When the Ba-Rh-Sn compound BaRh2Sn (space group R-3m) (+1.5% axial strain in the [0001] direction) is calculated with r2SCAN, the density of states within about 0.2 eV of the Fermi energy is 0.681 states/eV per atom, the average band velocity magnitude at EF is 4.416 10⁵ m/s, the E(ε) − E(0) is 1.396 meV/atom and the stress along the uniaxial loading direction (positive for tension) is 1.226 GPa.

When tungsten ruthenium silicide (WRu5Si4) (space group P4/mmm) is calculated with r2SCAN (remark: doubtful), the density of states within about 0.2 eV of the Fermi energy is 0.216 states/eV per atom.

When the Sr-Mg-Zn compound SrMgZn (space group P4/nmm) is calculated with HSE06, the density of states within about 0.2 eV of the Fermi energy is 0.506 states/eV per atom.

When zirconium titanium silver nitride (ZrTi2AgN) (space group P4/mmm) (uniaxial ε_[110] = +2%, ε⊥ = 0) is calculated with MGGAC, the density of states within about 0.2 eV of the Fermi energy is 0.778 states/eV per atom.

We ran HSE06 on the Mn-Pd compound MnPd5 (space group P-62m) (sheared by +4.5% between the [1-100] and [11-20] axes) (remark: not the ground state) and found that its density of states within about 0.2 eV of the Fermi energy is 0.515 states/eV per atom, its spin polarization around the Fermi energy is -59.05 %, its maximum spin magnetic moment on a single atom is 4.485 Bohr magnetons, its E(ε) − E(0) is 4.818 meV/atom and its shear stress σs is 2.248 GPa.

We ran HSEsol on Os2N (space group P63/mmc) and found that its density of states within about 0.2 eV of the Fermi energy is 0.555 states/eV per atom.

When La2TeS (space group R3m) is calculated with r2SCAN (remark: doubtful: the average over energy may be far from the value at the Fermi level itself, and can even change the other way), the density of states within about 0.2 eV of the Fermi energy is 0.185 states/eV per atom.

We ran TPSS on the Zr-Cu-Al compound ZrCuAl (space group P6_3/mmc) (lattice parameters set to TiCuAl values) and found that its density of states within about 0.2 eV of the Fermi energy is 0.723 states/eV per atom.

When the Mo-Al compound MoAl (space group Fd-3m) is calculated with LDA, the density of states within about 0.2 eV of the Fermi energy is 0.278 states/eV per atom.

When scandium tungsten oxide (ScWO4) (space group Cmmm) is calculated with TPSS, the density of states within about 0.2 eV of the Fermi energy is 0.348 states/eV per atom.

When V2CSi (space group Pmn2_1) (lattice parameters set to Mo2CSi values) is calculated with r²SCAN+SOC, the density of states within about 0.2 eV of the Fermi energy is 0.546 states/eV per atom.

When Ni3Sn-type InNi3 is calculated with r2SCAN, the density of states within about 0.2 eV of the Fermi energy is 0.845 states/eV per atom, the spin polarization around the Fermi energy is -60.40 % and the maximum spin magnetic moment on a single atom is 0.323 Bohr magnetons.

When titanium molybdenum silicide (Ti3MoSi2) (space group Cmmm) is calculated with mBEEF, the density of states within about 0.2 eV of the Fermi energy is 0.807 states/eV per atom.

We ran r2SCAN on TiMoS3Se (space group Cm) (on the lattice of TiZrS3Se) and found that its density of states within about 0.2 eV of the Fermi energy is 0.303 states/eV per atom, its spin polarization around the Fermi energy is 98.91 % and its maximum spin magnetic moment on a single atom is 1.551 Bohr magnetons.

When the Rh-Al compound Rh3Al (space group Pm-3m) (lattice parameters set to Rh3Ga values) is calculated with PBEsol, the density of states within about 0.2 eV of the Fermi energy is 0.966 states/eV per atom, the average band velocity magnitude at EF is 3.247 10⁵ m/s, the direction-averaged ωp is 5.295 eV and the (ρλ)_avg over directions is 7.258 10⁻¹⁶ Ω m².

We ran HSE06 on Zr2VS3Se3 (space group P3m1) and found that its density of states within about 0.2 eV of the Fermi energy is 0.189 states/eV per atom, its spin polarization around the Fermi energy is 85.88 % and its maximum spin magnetic moment on a single atom is 1.648 Bohr magnetons.

We ran PBEsol on Ga2NP (space group R3m) (+2% axial strain in the [1-100] direction) and found that its density of states within about 0.2 eV of the Fermi energy is 0.075 states/eV per atom, its direction-averaged ωp is 1.649 eV, its (ρλ)_avg over directions is 89.91 10⁻¹⁶ Ω m², its E(ε) − E(0) is 2.499 meV/atom and its stress along the uniaxial loading direction (positive for tension) is 2.682 GPa.

When the Ba-Ag-Ga compound BaAg3Ga (space group I4mm) is calculated with PBEsol, the density of states within about 0.2 eV of the Fermi energy is 0.516 states/eV per atom, the direction-averaged ωp is 3.892 eV, the basal-plane Drude plasma energy ħω_p is 4.055 eV, the Drude plasma frequency for light polarized along c is 3.543 eV, the (ρλ)_avg over directions is 18.45 10⁻¹⁶ Ω m² and the basal-plane ρλ is 16.61 10⁻¹⁶ Ω m².

We ran HSE06 on the Ca-La-Pd-Au compound CaLaPdAu (space group Amm2) (lattice parameters set to CaLaPdCu values) and found that its density of states within about 0.2 eV of the Fermi energy is 0.509 states/eV per atom and its average band velocity magnitude at EF is 4.921 10⁵ m/s.

We ran r²SCAN+rVV10 on the Ta-Mo-Ir compound Ta2MoIr (space group P4/mmm) (lattice parameters set to Ta2MoCo values) and found that its density of states within about 0.2 eV of the Fermi energy is 0.557 states/eV per atom and its average band velocity magnitude at EF is 5.241 10⁵ m/s.

When the Cr-Mo-Ru compound CrMo3Ru2 (space group R-3m) (biaxially strained by -2.4% in the (11-20) plane) is calculated with PBEsol, the density of states within about 0.2 eV of the Fermi energy is 0.705 states/eV per atom, the E(ε) − E(0) is 25.36 meV/atom and the average in-plane stress (tensile positive) is -11.87 GPa.

We ran PBEsol on the Mg-Hf-Pd compound MgHfPd2 (space group Fm-3m) (+3% biaxial (111) strain at constant perpendicular cell length) and found that its density of states within about 0.2 eV of the Fermi energy is 0.599 states/eV per atom, its average band velocity magnitude at EF is 5.938 10⁵ m/s, its E(ε) − E(0) is 27.82 meV/atom and its average in-plane stress (tensile positive) is 8.250 GPa.

When the La-Zn-In compound La3ZnIn2 (space group P4/mmm) (+2.25% biaxial (001) strain at constant perpendicular cell length) is calculated with r2SCAN, the density of states within about 0.2 eV of the Fermi energy is 0.842 states/eV per atom, the E(ε) − E(0) is 9.487 meV/atom and the average in-plane stress (tensile positive) is 2.166 GPa.

We ran PBEsol on CuCdOS (space group P4/nmm) (biaxially strained by +1.5% in the (100) plane) and found that its density of states within about 0.2 eV of the Fermi energy is 0.307 states/eV per atom, its E(ε) − E(0) is 2.413 meV/atom and its average in-plane stress (tensile positive) is 1.650 GPa.